Computed values

thermal ALD of IrAl on Al/Ir-terminated IrAl(110) from Ir(acac)(CO)2, then AlI3, then H2 (doses: 10 Pa for 2 s then 100 Pa for 10 s then 100 Pa for 10 s, with 5 s purges, acac: acetylacetonate) was studied in a mean-field microkinetic model on RPBE//rev-vdW-DF2 (worse than guessing on published processes) (remark: this model missed its lab check; growth from the precursor alone may be false; the model has no sink for the precursor's carbon, so any that stays limits growth; self-limited growth, with solid Al2O3 favoured), where its net areal density of Al atoms added per cycle at 300 °C equals 1.6 atoms/nm² and its net areal density of Ir atoms added per cycle at 300 °C equals 1.6 atoms/nm². thermal ALD of RuAl on Al-terminated RuAl(100) from Ru(EtCp)2, then Al(CH3)2Cl, then H2 (doses: 10 Pa for 2 s then 100 Pa for 10 s then 100 Pa for 10 s, with 5 s purges) was studied in a mean-field microkinetic model on rev-vdW-DF2 (worse than guessing on published processes) (remark: this model missed its lab check; depends on steps whose barriers are unknown; the model has no sink for the precursor's carbon, so any that stays limits growth; no growth of RuAl, with solid C favoured; that may be false, as this functional puts deposition too far uphill; not yet steady), where its net areal density of Al atoms added per cycle at 200 °C equals 0.018 atoms/nm², its net areal density of Ru atoms added per cycle at 200 °C equals 0.00 atoms/nm², its net areal density of Al atoms added per cycle at 300 °C equals 0.018 atoms/nm² and its net areal density of Ru atoms added per cycle at 300 °C equals 0.00 atoms/nm². Within a mean-field microkinetic model on r2SCAN+rVV10//rev-vdW-DF2 (worse than guessing on published processes), three-step thermal ALD of RhAl with Rh(CH₂CHCH₂)₃, Al(CH₃)₃ and H₂ pulses, in that order, on RhAl(110) with mixed Al–Rh termination (doses: 10 Pa for 2 s then 100 Pa for 10 s then 100 Pa for 10 s, with 5 s purges) (remark: this model missed its lab check; the model has no sink for the precursor's carbon, so any that stays limits growth; self-limited growth, off the film's composition; not yet steady) is found to have a net areal density of Al atoms added per cycle at 100 °C of 0.00 atoms/nm² and a net areal density of Rh atoms added per cycle at 100 °C of 0.28 atoms/nm². Al₃Ti growth on the Al-terminated Al₃Ti(110) surface by thermal ALD with sequential pulses of Ti(N(CH₃)₂)4 and then Al(C₂H₅)₃ (doses: 10 Pa for 2 s then 100 Pa for 10 s, with 5 s purges) was studied in a mean-field microkinetic model on rev-vdW-DF2 (worse than guessing on published processes) (remark: this model missed its lab check; the model has no sink for the precursor's carbon, so any that stays limits growth; saturation is unsure, as dense layers rebuild the surface; no growth of Al3Ti, with solid C favoured; that may be false, as this functional puts deposition too far uphill; not yet steady), where its net areal density of Al atoms added per cycle at 300 °C equals 0.00 atoms/nm² and its net areal density of Ti atoms added per cycle at 300 °C equals 0.00 atoms/nm².